monoclinic Au3GaSn (P21/m, No. 11), (100) slab, 10.9-Å-thick slab by r²SCAN -> surface energy γ 0.54 J/m^2
trigonal MgTlO6I (P312, No. 149) by SevenNet-0 (machine-learned potential) -> E_form -1.00 eV atom⁻¹
C14 TaCo2 (P63/mmc), Zr substituting for Co (site 1 of 2), 1 in 24 by GGA-PBEsol -> substitution energy 1.03 eV
trigonal CdGeTeO6 (P312, No. 149), N atom occupying an O lattice site (N_O), 1 in every 18 substituted by HSE03 -> theoretical largest gap near EF 2.502 eV, theoretical energy gap between occupied and unoccupied states 2.502 eV, total spin moment per cell 1 μ_B, highest spin magnetic moment among all atomic sites 0.743 μ_B
low-temperature orthorhombic La2CuO4, N atom occupying an O lattice site (N_O) (6-fold site), 1 in every 16 substituted by HSE -> substitution energy 4.21 eV
orthorhombic VCl2I (Amm2, No. 38), neutral I-on-Cl antisite (I_Cl) (site 2 of 3), 32-atom supercell by HISS -> total spin moment per cell 16 μ_B, highest spin magnetic moment among all atomic sites 1.889 μ_B
PdTl2 (I4/mcm) by r²SCAN -> E_form -0.17 eV atom⁻¹
tetragonal Cu2CdGeS4 (I-42m, No. 121) by SCAN+rVV10 (remark: doubtful: it includes the strain energy of another functional's geometry) -> E_form -0.54 eV atom⁻¹
hexagonal ZrRuAl (P-62m, No. 189), (10-10) slab, 14.7-Å-thick slab by GGA-PBEsol -> theoretical E_gap 0.00 eV
tetragonal Mg3BN3 (P4/mmm, No. 123), Pb atom occupying a B lattice site (Pb_B), 1 in every 8 substituted by GGA-PBEsol (remark: doubtful) -> total spin moment per cell 0.333 μ_B, highest spin magnetic moment among all atomic sites 0.118 μ_B
Sc5CN4 (I4/m), (100) surface, 10.7 Å film by HSE -> density of states N(E) averaged over approximately EF ± 0.2 eV 0.245 states/eV per atom
triclinic Pb6STe5 (P-1, No. 2), Na atom occupying a Pb lattice site (Na_Pb) (next to 1 S and 5 Te), 1 in every 12 substituted by r2SCAN+SOC (remark: doubtful: it includes the strain energy of another functional's geometry) -> substitution energy -0.87 eV
monoclinic Sr2UAg2S5 (C2/m, No. 12) by GGA-PBEsol -> mean nearest-neighbour (NN) distance of silver for a coordination number of 4 2.510 angstrom
Ca5Ag4Zn, thin (101)-oriented layer, around 7 Å thick, {510} surface in the parent cubic setting, substitutional Li on the outermost Ag sites by HISS+SOC -> E_vac − EF 2.80 eV
orthorhombic Ta4W3Ru (Pmmm, No. 47), neutral interstitial N atom (N_i), 32-atom supercell by HSEsol -> density of states N(E) averaged over approximately EF ± 0.4 eV 0.383 states/eV per atom
tetragonal AlZrTaO6 (P42nm, No. 102), (100) slab, 9.3-Å-thick slab by LDA -> theoretical E_gap 2.92 eV
monoclinic Fe2Ir3RhPt3 (Cm, No. 8) by GGA-PBEsol (remark: not the ground state) -> net magnetization 0.65 μB per atom
CaMgScIn (F-43m), Zr substituting for Sc, 1 in 8 by r2SCAN+rVV10 -> substitution energy 0.82 eV
Au2AgZn (P4/mmm) by PET-OMat-S (machine-learned potential) -> E_form -0.17 eV atom⁻¹
orthorhombic Sr2SnO4 (Cmce, No. 64), Cd atom occupying a Sr lattice site (Cd_Sr), 1 in every 8 substituted by r²SCAN -> substitution energy 4.45 eV
monoclinic InSiS3 (C2/m, No. 12), two-dimensional crystal, 1 layer thick by mTASK -> IP 6.44 eV
Sr2Pd3AuGa4 (P-4m2), In substituting for Ga (site 1 of 3), 1 in 16 by GGA-PBEsol -> density of states N(E) averaged over approximately EF ± 0.4 eV 0.503 states/eV per atom
PtAg, thin (10-11)-oriented layer, film thickness ca. 9 Å, Miller–Bravais indices {20-21} in the hexagonal parent, Au substitution at the outermost Ag positions by HSE -> E_vac − EF 5.01 eV
rhombohedral CsLaIn2Br6 (R3, No. 146), neutral Cs monovacancy (V_Cs), 40-atom supercell, referenced to the pure elements by optPBE-vdW (remark: doubtful: it includes the strain energy of another functional's geometry) -> E_form 3.63 eV
monoclinic CuAg3Cd2Ge2Te8 (C2, No. 5) by GGA-PBEsol -> atomic volume 30.4 Å^3/atom
cubic Ti4Co7Ge6 (Im-3m, No. 229), Ga atom occupying a Ge lattice site (Ga_Ge), 1 in every 12 substituted by r2SCAN+rVV10 -> density of states N(E) averaged over approximately EF ± 0.4 eV 0.667 states/eV per atom
orthorhombic Ag3PS4 (Pmn21, No. 31), Bi atom occupying a P lattice site (Bi_P), 1 in every 4 substituted by M05 -> theoretical energy gap between occupied and unoccupied states 1.943 eV
orthorhombic TaNbMnB4 (Imm2, No. 44), (010) slab, 4.8-Å-thick slab by GGA-PBEsol -> surface energy γ 3.87 J/m^2
orthorhombic Hf6CN5 (Cmmm, No. 65), (010) slab, 20.4-Å-thick slab by WC -> E_vac − EF 2.13 eV
tetragonal Pd4Ni5 (I4/mmm, No. 139) by r²SCAN -> density of states N(E) averaged over approximately EF ± 0.4 eV 1.066 states/eV per atom, electron spin polarization in an energy window around EF -75.11 %, highest spin magnetic moment among all atomic sites 0.933 μ_B
rhombohedral CdZn3SnO6 (R3m, No. 160), neutral Cd-on-Zn antisite (Cd_Zn) (site 3 of 3), 33-atom supercell, referenced to the pure elements by SevenNet-0 (machine-learned potential) -> E_form 0.63 eV
tetragonal AgCu2TiS4 (I-42m, No. 121), Cl atom occupying a S lattice site (Cl_S), 1 in every 16 substituted by r²SCAN -> substitution energy -1.10 eV